First-principles data

RPBE predicts that H in an interstitial site at the commensurate IrAl(110)/TaN(0001) interface, TaN in the WC-type structure with Ta termination (one solute atom per 1.14 nm², matched at 9:16 surface cells, rotated by 5.9°, TaN strained by -0.4% and -4.2%) (remark: not checked against measurements; an idealized interface, with no sites tried inside the TaN) has a most negative segregation energy from an interstitial site in bulk IrAl (negative if segregation is favoured) of -1.42 eV. HSE06 on r2SCAN geometries predicts that a Zn atom (neighbours O at 1.98, 2.01, 2.08 and 2.14 Å; nearest metal Ga at 2.91 Å; 2.14 Å from the defect) at an O vacancy (charge +1; the missing O was bonded to 2 Ga and 1 Zn; nearest metals Ga at 1.8 Å, Zn at 2.1 Å, Ga at 2.6 Å, Zn at 3.2 Å and Ga at 3.5 Å) in amorphous Ga-Zn oxide (Ga:Zn = 1:1) (remark: not checked against measurements; a learned potential made the glass; the isotropic part lacks core polarization; this form is never the stable one in HSE06) has an isotropic ⁶⁷Zn hyperfine coupling constant of 55.6 MHz, a smallest-magnitude principal component of the zinc-67 hyperfine interaction of 51.0 MHz, an intermediate-magnitude principal value of the ⁶⁷Zn hyperfine tensor of 53.0 MHz and a principal value of A(⁶⁷Zn) with the largest magnitude of 62.9 MHz. ωB97M-V//ωB97X-D3(BJ) predicts that the IrCl3⁺ + O dissociation pathway of isolated IrOCl3⁺ (remark: not checked against measurements; a ground state's spin is unsure) has a ΔE_diss(0 K) of 3.12 eV. r2SCAN-D4/SMD//B3LYP-D4 predicts that the breaking of the silicon-silicon bond in Si(OH)3-SiH3 (a molecular model of silicon) by the F⁻ ion in water (no further explicit waters, etchant at 1 mol/L, associative path) (remark: this method missed its lab check; the change with temperature is unreliable; with so few waters the separated reactants lie too high, so the etchant seems too reactive) has a log10 k (Eyring, per bond, k in s⁻¹, 80 °C, 1 M etchant) of 9.1. rev-vdW-DF2//r2SCAN+rVV10 gives the ligand transfer O* + PCl3 → O-PCl2* + Cl*, which hands Cl to a top Zn atom (originally bonded to 3 O) on ZnO(10-10) (wurtzite, P6_3mc, bare surface) (1.34 nm² cell) (remark: not checked against measurements) an energy of reaction, separated reactants to product of -2.60 eV. r2SCAN+rVV10 predicts that Mg/V co-substituted wurtzite AlN with cation-site fractions of 33.3% Mg and 16.7% V (stress-free, one quasi-random Al24Mg16V8N48 cell, single domain) has a clamped-ion component C33 of the elastic tensor of 380 GPa. optB88-vdW//r2SCAN+rVV10 gives the reaction MoCl5 → MoCl4* + Cl* at a full inhibitor layer of acetic acid (bound by AcOH + OH* → C2H3O2* + H2O; 5.7 per nm²) on native oxide of Co metal (wurtzite CoO(0001) model, 5.7 bridging OH groups per nm²) (1.40 nm² cell) (remark: not checked against measurements; a surface atom is drawn up, over an unknown barrier; this method nearly closes the oxide's gap) a reaction energy to the adsorbed products, relative to the separated reactants of -0.89 eV. rev-vdW-DF2//r2SCAN+rVV10 predicts that the reaction 1/2 H2(g) → H(surface) on bare buckled-dimer Si(100), p(2×2) cell, following hydrogen adsorption to 6.8 × 10¹⁴ cm⁻² (1.18 nm² cell) (remark: r2SCAN+rVV10 missed its lab check on metals) has a ΔEr averaged over coverage from 0 to this value of -0.95 eV and a mean ΔE_rxn from 5.1 nm⁻² up to this coverage of -0.98 eV. r2SCAN+rVV10 gives substitutional W_Ti at the 180° domain boundary on (100) in tetragonal PbTiO3 (with a and b clamped to SrTiO3, charge +2, defect at (0.5, 0.5, 0.5) of the non-polar parent's cell, one defect per 65 Å² of wall, wall moving held flat) (remark: not checked against measurements; uncorrected for its images' field, which can attract the wall) an activation energy of the single wall step that crosses the defect, taken in the easier direction of 0.386 eV, a harder-direction activation barrier for a domain-wall step across the defect of 0.387 eV, a ΔE_barrier for the DW to pass the defect, overall, easier direction of 0.388 eV and an overall activation energy for the domain wall to cross the defect, harder direction of 0.388 eV. r2SCAN + a Boltzmann size-effect model predicts that D022 Al3V (space group I4/mmm) ((111) top surface, current along [1-10], single crystal with fully diffuse surfaces, D022 structure) (remark: not checked against measurements; its bulk resistivity comes from a calculation that missed its lab check) has a square-wire resistivity at 295 K and 5 nm linewidth of 272 μΩ-cm, a square-wire resistivity at 295 K and 10 nm linewidth of 163 μΩ-cm and a square-wire resistivity at 295 K and 20 nm linewidth of 104 μΩ-cm. r2SCAN+rVV10//PBE0-D3(BJ) gives the gas-phase reaction CH3CH(CH3)NC(CH3)NC(CH3)CH3 → CH3C(CH3)NC(CH3)N + CH3CHCH3 (remark: not checked against measurements) a ΔHr(T = 298 K) of 286.1 kJ mol⁻¹. HSE06 on r2SCAN geometries predicts that an O atom (bonded to 4 In; 3.22 Å from the defect) at interstitial H (charge -1; as H on metal; nearest metals In at 1.8 Å, In at 2.6 Å, In at 2.7 Å, In at 3.0 Å and In at 3.1 Å) in a-InZnO (In:Zn = 5:1) (remark: such values missed their lab check; a learned potential made the glass; usually not the lowest form at this charge) has a ¹⁷O quadrupolar coupling constant C_Q of 2.31 MHz.